compound  space group  system  method  remark  result
ordered Mg0.75Zn0.25Se  P-43m  point defect F_{Se}, in the growth that favours it most  r²SCAN+rVV10 with HSE06 band edges  further charges may be stable  formation energy ΔEf with the Fermi level at the center of the bandgap 1.25 eV
RbLaW2O8 (rubidium lanthanum tungsten oxide)  C2/m  point defect Ba_{Rb}  r²SCAN with HSE06 band edges  further charges may be stable  no. of unpaired electrons for defect charge +1 0.00; no. of unpaired electrons for defect charge 0 1
SrMoO4 (strontium molybdenum oxide)  P21/c  point defect Cl_{O}, site 4e at 0.34 0.6 0.01, in the growth that favours it most  r²SCAN with HSE06 band edges  further charges may be stable  defect formation energy at the valence band maximum (q = +1) -2.01 eV; defect formation energy at the valence band maximum (q = 0) 1.94 eV
K2SrCu(NO2)6(010) surface  Fmmm  terminated by 2 O, with SrCuN4O4 beneath, from the bulk band edges  hybrid DFT (HSE06)  -  ionisation energy 6.6 eV